crystal  system  method  remark  result
isolated neutral Cd–Te atom pair  pair energy minus the sum of the isolated-atom energies, lowest state found  scalar-relativistic LDA  not checked against measurements  E_int at R = 1.4 Å 46.16 eV; E_int at R = 1.5 Å 29.50 eV; E_int at R = 1.6 Å 18.63 eV; E_int at R = 1.8 Å 6.670 eV; E_int at R = 2 Å 1.437 eV; E_int at R = 2.2 Å -0.699 eV
isolated neutral H–Cu atom pair  pair energy minus the sum of the isolated-atom energies, lowest state found  scalar-relativistic MP2  not checked against measurements  E_int at R = 0.25 Å 399.0 eV; E_int at R = 0.3 Å 255.7 eV; E_int at R = 0.35 Å 169.1 eV; E_int at R = 0.4 Å 115.2 eV; E_int at R = 0.45 Å 80.48 eV; E_int at R = 0.5 Å 57.46 eV
isolated neutral N–Os atom pair  pair energy minus the sum of the isolated-atom energies, lowest state found  scalar-relativistic r2SCAN  not checked against measurements; lacks spin-orbit coupling, which matters here  E_int at R = 1.4 Å -3.662 eV; E_int at R = 1.5 Å -5.386 eV
an isolated pair of neutral As and Ba atoms  lowest electronic state found, relative to the separate atoms  scalar-relativistic CCSD(T)  not checked against measurements  E_int at R = 2.4 Å -0.692 eV
isolated neutral Ge–Ru atom pair  pair energy minus the sum of the isolated-atom energies, lowest state found  scalar-relativistic MP2  not checked against measurements  E_int at R = 1.8 Å -2.222 eV; E_int at R = 2 Å -4.064 eV
isolated neutral Al–Pt atom pair  pair energy minus the sum of the isolated-atom energies, lowest state found  scalar-relativistic r2SCAN  not checked against measurements; lacks spin-orbit coupling, which matters here  E_int at R = 1.5 Å 7.506 eV; E_int at R = 1.6 Å 2.714 eV; E_int at R = 1.8 Å -2.294 eV; E_int at R = 2 Å -4.053 eV
isolated neutral Ca–Cu atom pair  pair energy minus the sum of the isolated-atom energies, lowest state found  scalar-relativistic CCSD(T)  not checked against measurements  E_int at R = 0.6 Å 564.3 eV; E_int at R = 0.7 Å 312.4 eV; E_int at R = 0.8 Å 185.4 eV; E_int at R = 0.9 Å 115.7 eV; E_int at R = 1 Å 73.92 eV; E_int at R = 1.1 Å 47.36 eV
isolated neutral Nb–La atom pair  pair energy minus the sum of the isolated-atom energies, lowest state found  scalar-relativistic r2SCAN  not checked against measurements  E_int at R = 0.35 Å 8704.7 eV; E_int at R = 0.4 Å 5984.9 eV; E_int at R = 0.45 Å 4302.7 eV; E_int at R = 0.5 Å 3185.1 eV; E_int at R = 0.6 Å 1812.1 eV; E_int at R = 0.7 Å 1045.4 eV